When an O atom (bonded to 3 In; 3.99 Å from the defect) at an O vacancy holding one H (charge -1; as H on metal; the missing O was bonded to 3 In; nearest metals In at 1.8 Å, In at 2.0 Å, In at 3.0 Å, In at 3.5 Å and Zn at 3.5 Å) in amorphous In-Zn oxide (In:Zn = 2:1) is calculated with LAK on r2SCAN geometries (remark: such values missed their lab check; a learned potential made the glass; it may ionize in a larger cell; metals trap two of the electrons, and in HSE06 such forms are almost never as stable as charge +1; includes a lasting rearrangement of the glass), the ¹⁷O C_Q is 5.02 MHz. We ran r²SCAN on the complex formed by a vacancy on the Te sublattice and Te-site N in ZnTe (charge +1, Cs symmetry, local vibrational mode: the 5th highest of 6 found about its light atoms, mostly of atoms other than the defect's N, in a phonon gap) (remark: its lab check passed, but had no case like this; the structure may be metastable in r2SCAN; further local modes may be missing) and found that its harmonic vibrational wavenumber is 153 cm^-1 and its harmonic vibrational frequency with the defect's ¹⁴N replaced by ¹⁵N is 153 cm^-1. We ran TASK on r2SCAN geometries on Zn2SnO4 (P4122) with W on 3.12% of the Zn sites (7.7×10²⁰ cm⁻³) (periodic array of neutral dopants, site beside 6 O, at the undoped r2SCAN lattice, site symmetry 2, no spin-orbit coupling) (remark: not checked against measurements) and found that its doped-to-undoped band velocity ratio at the Fermi surface, corrected for supercell band folding is 0.99, its unfolded spectral weight at the Fermi level is 99 %, its relative W weight in the band's Fermi-surface states is 1.0 % and its wavefunction weight of the undoped band on the replaced atom at kF is 0.5 %. We ran LAK on r2SCAN geometries on an O atom (bonded to 1 In, 1 Ga and 1 Zn; 3.99 Å from the defect) at an O vacancy holding two H (charge +2; as one H on metal and a hydroxyl; the missing O was bonded to 2 In and 2 Zn; nearest metals In at 2.1 Å, In at 2.2 Å, Zn at 2.6 Å, Zn at 3.1 Å and Zn at 3.2 Å) in non-crystalline In–Ga–Zn oxide with [In]:[Ga]:[Zn] = 2:1:3 (remark: such values missed their lab check; a learned potential made the glass) and found that its ¹⁷O C_Q is 5.30 MHz.